Crystal & Space group & System & Theory & Remark & E_form [eV] \\
\hline
ScRuP & P-62m & neutral Ru vacancy, 27-atom cell, from the pure elements & MACE-MPA-0 (machine-learned potential) & - & 1.4 \\
HfPtSe2Te2 & P3m1, No. 156 & neutral Te self-interstitial (Te_i), 24-atom supercell, elemental reference states & r2SCAN+rVV10 & doubtful: it includes the strain energy of another functional's geometry & 2.9 \\
InPS4 & I-4, No. 82 & neutral S self-interstitial (S_i), 30-atom supercell, elemental reference states & PW91 & doubtful: it includes the strain energy of another functional's geometry & 1.0 \\
ReSTe & I-4m2, No. 119 & neutral Te monovacancy (VTe), 24-atom supercell, elemental reference states & PET-OMat-S+D3(BJ) (machine-learned potential) & - & 3.3 \\
LiPt3CdZn3 & P-4m2 & neutral Zn vacancy (next to 4 Cd, 4 Pt and 4 Zn), 32-atom cell, from the pure elements & r2SCAN+SOC & doubtful: it includes the strain energy of another functional's geometry & 0.5 \\
ScAlN2 & P3m1, No. 156 & neutral Al self-interstitial (Al_i), 36-atom supercell, elemental reference states & PBEsol & - & 4.9 \\
Mo4S6SeTe & P3m1, No. 156 & neutral S monovacancy (VS) (site 2 of 6), 36-atom supercell, elemental reference states & MACE-MPA-0+D3(BJ) (machine-learned potential) & - & 3.1 \\
Mg3Hf3Tl2 & Amm2, No. 38 & neutral Tl monovacancy (VTl) (site 1 of 2), 32-atom supercell, elemental reference states & MACE-MPA-0 (machine-learned potential) & - & 2.1 \\
TaMoS2Se2 & P3m1, No. 156 & neutral antisite Ta on the Mo sublattice (TaMo), 24-atom supercell, elemental reference states & PBE+D3(BJ) & - & -0.5 \\
Mn3Fe5 & Im-3m & neutral Fe vacancy (next to 2 Fe and 6 Mn), 32-atom cell, Fe-rich & PBEsol & - & 2.3 \\
Hf3Zr2N5 & Immm & neutral N vacancy (site 2 of 3), 30-atom cell, from the pure elements & PBEsol & - & 3.5 \\
Ge3SiO8 & P2 & neutral Si-on-Ge antisite (site 3 of 3), 24-atom cell, from the pure elements & MACE-MPA-0+D3(BJ) (machine-learned potential) & - & -2.9 \\